When LuCu3S3 (R-3) is calculated with r2SCAN, the ⟨V_Bader⟩(Lu) is 13.3 Å^3, the ⟨V_Bader⟩(Cu) is 12.6 Å^3 and the ⟨V_Bader⟩(S) is 22.6 Å^3.
When monoclinic Ba6AgSe2I3 (C2/m) is calculated with r²SCAN+rVV10, the ⟨V_Bader⟩(Ag) is 51.5 Å^3, the ⟨V_Bader⟩(Ba) is 31.0 Å^3, the ⟨V_Bader⟩(Se) is 43.2 Å^3 and the ⟨V_Bader⟩(I) is 53.1 Å^3.
We ran r2SCAN on tetragonal La4FeRu3As4O4 (P-4m2) and found that its ⟨V_Bader⟩(La) is 19.5 Å^3, its ⟨V_Bader⟩(Fe) is 13.0 Å^3, its ⟨V_Bader⟩(Ru) is 18.5 Å^3, its ⟨V_Bader⟩(As) is 22.6 Å^3 and its ⟨V_Bader⟩(O) is 13.4 Å^3.
When tetragonal Ba2Pt4ZnSb3 (P-4m2) is calculated with r2SCAN, the ⟨V_Bader⟩(Ba) is 24.9 Å^3, the ⟨V_Bader⟩(Pt) is 25.4 Å^3, the ⟨V_Bader⟩(Zn) is 15.2 Å^3 and the ⟨V_Bader⟩(Sb) is 22.5 Å^3.